Calculated properties

LiAuS2 (C2/m) was studied in HSE06+D3, where its net magnetic moment μ equals 0.00 μB/atom. Within r2SCAN, K2CaCuF6 (P4/mmm) is found to have a ρ of 3.27 g/cm^3, a formation energy with respect to competing phases of 48 meV atom⁻¹ and an atomization energy per atom of 4.31 eV/atom. AgReN2 (P6_3/mmc, hexagonal) was studied in r2SCAN, where its calculated band gap equals 0.69 eV. ErPdIn (P-62m, hexagonal) was studied in PBE, where its heat of formation equals -0.81 eV/atom. Within r²SCAN+rVV10, Cs2ThI6 (Fm-3m) is found to have a heat of formation of -1.64 eV/atom. CsTlO2 (I-42d) was studied in HSE06+D3, where its calculated band gap equals 1.89 eV. Within r2SCAN, Cs2Fe2O3Se (P6_3mc, hexagonal) is found to have a heat of formation of -1.59 eV/atom. Within r²SCAN+U, LiV8O16 (P1, triclinic) is found to have a heat of formation of -2.44 eV/atom. Sr3O2Cl2 (R-3m, rhombohedral) was studied in r²SCAN+rVV10, where its shear modulus equals 19 GPa and its Young's modulus E equals 47 GPa. KZnBi (P63/mmc) was studied in r2SCAN, where its net magnetic moment μ equals 0.00 μB/atom. Within HSE06, Cs4Pb4Sn5 (I4mm, tetragonal) is found to have a calculated Eg (direct) of 1.89 eV. Rb3VO(CO3)(O2)2 (Cm) was studied in r2SCAN, where its heat of formation equals -1.80 eV/atom.